Calculated properties

NiPd4Al (space group Cmmm) by r2SCAN → atomic volume 13.9 Å³/atom
SrPbSn2Cl8 (space group P-1) by r²SCAN+rVV10 → atomic volume 30.4 Å³/atom
BaBiPtO6 (space group P312) by r2SCAN → atomic volume 16.5 Å³/atom
Ca2MgPt3Si4 (space group P-4m2) by r2SCAN → atomic volume 17.9 Å³/atom
Rh5Pt7 (space group C2/m) by r2SCAN → atomic volume 14.7 Å³/atom
Sr8Ni (space group Fm-3m) by r2SCAN → atomic volume 50.1 Å³/atom
Ba3Au4In4 (space group Immm) by r2SCAN → atomic volume 27.4 Å³/atom
RbK4Br5 (space group I4/mmm) by r²SCAN+rVV10 → atomic volume 36.1 Å³/atom
Nb2Co3Zn (space group P63/mmc) by r2SCAN → atomic volume 13.6 Å³/atom
Fe6V12O35 (space group P1) by r²SCAN+U → atomic volume 11.6 Å³/atom
Pt3In2Si (space group Cmcm) by r2SCAN → atomic volume 18.3 Å³/atom
KTl2TaS4 (space group Pmn21) by r²SCAN+rVV10 → atomic volume 31.5 Å³/atom
VFe4Co (space group P4/mmm) by r2SCAN → atomic volume 11.8 Å³/atom
Y6Ni2Ag (space group Immm) by r2SCAN → atomic volume 24.9 Å³/atom
SrAg2PbF8 (space group Pmmm) by r2SCAN → atomic volume 14.9 Å³/atom
Zr3Ru4Ga (space group R-3m) by r2SCAN → atomic volume 16.3 Å³/atom
Ni3Bi4 (space group C2/m) by r2SCAN → atomic volume 21.6 Å³/atom
ScHfPt2 (space group Cmcm) by r2SCAN → atomic volume 18.1 Å³/atom
LaPdPtIn (space group R3m) by r2SCAN → atomic volume 22.3 Å³/atom
CsNa2PuI6 (space group R3) by r²SCAN+rVV10 → atomic volume 43.0 Å³/atom
CsLiTiSe3 (space group Cmcm) by r²SCAN+rVV10 → atomic volume 26.9 Å³/atom
HfTi3Zn2 (space group P4/mmm) by r2SCAN → atomic volume 16.9 Å³/atom
Tl2GeI2Cl2 (space group I4/mmm) by r²SCAN+rVV10 → atomic volume 33.0 Å³/atom
Tl2AgAlCl6 (space group P-3m1) by r²SCAN+rVV10 → atomic volume 26.4 Å³/atom